DD-PBE0 on HSE06 geometries predicts that the C-Cl pair (C_Al–Cl_O) in sapphire (alumina) (charge +1, spin 1/2, about C1 symmetry, nucleus: O with 1 C at 1.35 Å and 2 Al at 1.87 to 2.17 Å, 1.35 Å from the atom with the most spin) has an isotropic ¹⁷O hyperfine constant A_iso of -24.6 MHz, a ¹⁷O dipolar hyperfine coupling T (A∥ = a_iso + 2T) of -10.7 MHz, a ¹⁷O C_Q of -8.92 MHz and a local spin population from Voronoi analysis of 0.052 electrons.

hybrid DFT (HSE06) gives Mg on Hf's site next to W on Hf's site in HfZrO4 (space group Pc) (polar orthorhombic phase, Hf and Zr in alternate (001) planes, charge -1, spin 1/2, about C1 symmetry, nucleus: O with 2 Zr at 2.13 to 2.22 Å, 1 W at 2.15 Å and 1 Mg at 2.16 Å, 2.15 Å from the atom with the most spin) an isotropic ¹⁷O hyperfine constant A_iso of -0.85 MHz, a ¹⁷O dipolar hyperfine coupling T (A∥ = a_iso + 2T) of -4.39 MHz, a local spin population from Voronoi analysis of 0.031 electrons and an integrated p spin density inside the atomic PAW sphere of 0.012 electrons.

hybrid DFT (HSE06) predicts that S on O's site next to interstitial H in α-quartz SiO2 (space group P3221) (charge 0, spin 1/2, about C1 symmetry, nucleus: O with 2 Si at 1.61 Å, 2.45 Å from the atom with the most spin) (remark: this charge is never the stable one) has an isotropic ¹⁷O hyperfine constant A_iso of -5.20 MHz, a ¹⁷O dipolar hyperfine coupling T (A∥ = a_iso + 2T) of -2.34 MHz, a ¹⁷O C_Q of -5.62 MHz, an asymmetry parameter η of 0.19, a local spin population from Voronoi analysis of 0.012 electrons and an atomic s spin population ρ_s (PAW sphere) of 0.001 electrons.

hybrid DFT (HSE06) gives a substitutional Rh impurity at the Zr site (Rh_Zr) in m-zirconia (charge -2, spin 1/2, about C1 symmetry, nucleus: O with 3 Zr at 2.11 to 2.23 Å and 1 Rh at 2.19 Å, 2.19 Å from the atom with the most spin) (remark: this charge is never the stable one) an isotropic ¹⁷O hyperfine constant A_iso of -21.0 MHz, a ¹⁷O dipolar hyperfine coupling T (A∥ = a_iso + 2T) of -2.31 MHz, a ¹⁷O C_Q of -2.38 MHz, an asymmetry parameter η of 0.17, a local spin population from Voronoi analysis of 0.015 electrons and an atomic s spin population ρ_s (PAW sphere) of 0.002 electrons.

hybrid DFT (HSE06) predicts that a substitutional Ta impurity at the Hf site (Ta_Hf) in polar orthorhombic hafnium oxide (space group Pca2_1, orthorhombic) (charge -1, spin 1, about C1 symmetry, nucleus: O with 3 Hf at 2.14 to 2.20 Å and 1 Ta at 2.17 Å, 2.17 Å from the atom with the most spin) (remark: the electron may be partly the host's own) has an isotropic ¹⁷O hyperfine constant A_iso of 1.69 MHz, a ¹⁷O dipolar hyperfine coupling T (A∥ = a_iso + 2T) of 1.41 MHz, a ¹⁷O C_Q of -1.07 MHz, an asymmetry parameter η of 0.74, a local spin population from Voronoi analysis of 0.062 electrons and an integrated p spin density inside the atomic PAW sphere of 0.008 electrons.

hybrid DFT (HSE06) gives the Ga-vacancy pair (Ga_Mg–V_O) in magnesium oxide (charge 0, spin 1/2, about C4v symmetry, nucleus: O with 6 Mg at 2.10 to 2.12 Å, 3.5 Å from the atom with the most spin, mean of 4 alike) an isotropic ¹⁷O hyperfine constant A_iso of -4.48 MHz, a ¹⁷O dipolar hyperfine coupling T (A∥ = a_iso + 2T) of -0.92 MHz, a ¹⁷O C_Q of -0.36 MHz, an asymmetry parameter η of 0.61, a local spin population from Voronoi analysis of 0.006 electrons and an integrated p spin density inside the atomic PAW sphere of 0.003 electrons.

DD-PBE0 on HSE06 geometries predicts that a substitutional Ge impurity at the Hf site (Ge_Hf) in hafnium silicate (space group I4_1/amd, tetragonal) (charge +1, spin 1/2, about C1 symmetry, nucleus: O with 1 Si at 1.68 Å, 1 Ge at 1.93 Å and 1 Hf at 2.37 Å, 2.62 Å from the atom with the most spin) has an isotropic ¹⁷O hyperfine constant A_iso of -6.70 MHz, a ¹⁷O dipolar hyperfine coupling T (A∥ = a_iso + 2T) of -3.48 MHz and a local spin population from Voronoi analysis of 0.017 electrons.

hybrid DFT (HSE06) predicts that the Ca-Sn pair (Ca_Ga–Sn_Ga) in beta-gallium oxide (space group C2/m, monoclinic) (charge +1, spin 1/2, on the Ga site with 6 O at a mean 2.00 Å and the Ga site with 6 O at a mean 2.00 Å, about C1 symmetry, nucleus: O with 2 Ga at 1.90 to 2.06 Å and 1 Ca at 2.30 Å, with the most spin) has an isotropic ¹⁷O hyperfine constant A_iso of -55.6 MHz, a ¹⁷O dipolar hyperfine coupling T (A∥ = a_iso + 2T) of -125 MHz, a ¹⁷O C_Q of -14.1 MHz, an asymmetry parameter η of 0.58, a local spin population from Voronoi analysis of 0.844 electrons and an atomic s spin population ρ_s (PAW sphere) of 0.013 electrons.